Computed values

According to PBEsol, a freestanding sheet of WMoS$_{3}$Se (remark: doubtful) has an electron affinity χ of 4.1 eV.

At the HSE06 level, the (110) surface of post-perovskite CaIrO$_{3}$ (12.1-Å-thick slab) (remark: doubtful) shows an electron affinity χ of 4.9 eV.